Simulation summary

1. reaction ReOF5(g) + e⁻ → ReOF4(g) + F⁻(g): PBE0-D3(BJ)//ωB97X-D3(BJ) (remark: not checked against measurements) thermochemical threshold energy at 0 K -0.54 eV
2. amorphous Ga-Zn oxide (Ga:Zn = 2:1), O atom (neighbours Ga at 1.82 Å (which has 3 O), Zn at 1.89 Å (4 O), Ga at 1.95 Å (5 O); 3.1 Å from the defect) at an O vacancy holding one H (charge 0; as H on metal; the missing O was bonded to 3 Ga; nearest metals Ga at 1.7 Å, Ga at 1.7 Å, Ga at 2.0 Å, Ga at 3.3 Å and Zn at 3.4 Å): LAK on r2SCAN geometries (remark: a learned potential made the glass; this form is never the stable one in HSE06) net s spin on the atom (in its PAW sphere) 0.007 electrons, net p spin on the atom (in its PAW sphere) 0.079 electrons